{"compound": "Ca2FeN2", "space_group": "C2/m", "method": "PET-OMat-S (machine-learned potential)", "remark": "not the ground state", "bulk modulus B [GPa]": 71}
{"compound": "Sc₅P₄S", "space_group": "#139", "method": "PET-OMat-S (machine-learned potential)", "bulk modulus B [GPa]": 94}
{"compound": "Mo3Ir2Cu3", "space_group": "R32", "method": "MACE-MPA-0 (machine-learned potential)", "bulk modulus B [GPa]": 238}
{"compound": "TiTa15", "space_group": "Pm-3m", "method": "PET-OMat-S (machine-learned potential)", "bulk modulus B [GPa]": 182}
{"compound": "CaZn₂Ga", "space_group": "#166", "method": "PET-OMAD-S (machine-learned potential)", "bulk modulus B [GPa]": 49}
{"compound": "Ta2FeCu", "space_group": "P4/mmm", "system": "on the lattice of Hf2FeCu", "method": "DFT (PBEsol)", "bulk modulus B [GPa]": 141}
{"compound": "LiSbS₂", "space_group": "#62", "method": "MACE-MPA-0+D3(BJ) (machine-learned potential)", "bulk modulus B [GPa]": 38}
{"compound": "PdSe₂Br₆", "space_group": "#2", "method": "rVV10", "bulk modulus B [GPa]": 16}